Simulation summary

At the PBEsol on HSE06 geometries level, C on Al's site next to N on O's site in α-Al2O3 in R-3c (charge -1, spin 1/2, about C1 symmetry) (remark: this charge is never the stable one) shows a net unpaired spin on all aluminum atoms combined of 0.10 electrons, a net unpaired spin on all carbon atoms combined of 0.59 electrons, a net unpaired spin on all nitrogen atoms combined of 0.11 electrons and a net unpaired spin on all oxygen atoms combined of 0.21 electrons.